According to PET-OMat-S (machine-learned potential), trigonal CdHgSSe (No. 156) (+1.5% [112̄0] uniaxial strain) has a mean atomic volume of 28.6 Å^3/atom.
At the r²SCAN+D3(BJ) level, spinel tin nitride (No. 227) (remark: doubtful: it includes the strain energy of another functional's geometry) shows an energy relative to the P31c phase of -165.7 meV per atom.
According to DFT-PBEsol, cubic Ca₃PH₃ (No. 221) (in the unit cell of Ca₃PF₃) has a me* of 0.63 mₑ.
At the DFT-PBE level, rock-salt ZrN (Fm-3m) shows a ΔHf of -1.84 eV atom⁻¹. As measured, it has a formation enthalpy of -87 kcal/mol (298 K).
At the PET-OMat-S (machine-learned potential) level, Fe2CoPt2Cu3 (Pmm2) shows a bulk modulus B0 of 171 GPa.
At the PET-MAD-S 1.6 (machine-learned potential) level, hexagonal TaN (tantalum nitride) (No. 186) (remark: without LO-TO splitting) shows a top zone-centre optical mode of 700 1/cm.
According to MACE-MPA-0 (machine-learned potential), Zr3Mn3Sn2 (P-6m2) has a ΔHf of -0.05 eV atom⁻¹.
At the DFT-PBEsol level, orthorhombic GaAlAsSb (No. 25) shows a softest optical mode frequency at q = 0 (negative if unstable) of 62.77 1/cm.